Calculated properties

Si(110) with H termination away from the reaction site, reaction SiH2Cl* → SiH* + HCl(g) (elimination from an adsorbed fragment; the group's Cl leaves with one of its own H atoms) at two bonded surface atoms (Si-SiH2Cl and Si-H), 1.25 nm² cell
functional: HSE06-D3(BJ)//r2SCAN+rVV10
remark: not checked against measurements
reaction barrier: 2.76 eV
reverse barrier from the adsorbed products: 0.09 eV
Ea,overall incl. desorption (largest energy increase from any state to a later one): 2.96 eV

a-SiO2 (4.1 Si-CH3/nm²), reaction HfCl4 → HfCl3* + Cl*, 1.45 nm² cell
functional: r2SCAN+rVV10
remark: this method missed its lab check on barriers; an unconfirmed saddle; may include the release of crowding strain; one patch of a glass that a learned potential made; the slab may have a lower form
activation energy from the adsorbed state: 1.92 eV
transition-state energy relative to the separated reactants: 0.99 eV